C on Si's site near the interface of nitrided SiO2 on 4H-SiC(11-20), 2.3 Å into the 4H-SiC from interface 1, at a site bonded to 3 C + 1 N; HSE (remark: one site in one model; one charge is only metastable; this method missed its lab check; includes rebonding); vertical (-1 → 0) level relative to the valence band maximum of 4H-SiC 1.92 eV; reorganisation energy released in charge state 0 after vertical charge transition from -1 1.53 eV; offset ΔQ of the potential energy minima in the configuration coordinate diagram, 0/-1 5.0 amu^½ Å